compound; system; theory; remark; log10 k_fwd (k_fwd in s⁻¹, adsorbed reactant) at 250 °C
amorphous SiO₂ surface bearing 4.1 OH groups per nm²; "reaction [C2H3O2]* + HfI4 → I* + [C2H3O2]HfI3 at a full inhibitor layer of acetic acid (bound by AcOH + OH* → C2H3O2* + H2O; 3.4 per nm²), in-plane cell area 1.45 nm², pressure of the gas 10 Pa"; transition-state theory on optB88-vdW//r²SCAN+rVV10; "not checked against measurements; one patch of a glass that a learned potential made; the slab has a lower form; with estimated vibrations"; -4.7